Simulation summary

formula & system & theory & remark & minimum bond distance r$_{min}$(Ga–O) [Å] & longest Ga–O bond [Å] & Ga–O bond length to the adsorbate [Å] \\
\hline
amorphous InGaZnO$_{4}$ surface with OH at an areal density of 6.9 nm⁻² & surface Ga atom (bonded to 3 O, and to O of the adsorbate; 1.2 Å below the adsorbate-free surface's top heavy atom) beside intact adsorbed AlMe2(OiPr), θ = 0.86 nm⁻² & r2SCAN+rVV10 & one small patch, and a learned potential made the glass; the surface is metastable, as it has a lower form; a bond of the surface opens & 1.82 & 1.88 & 1.89 \\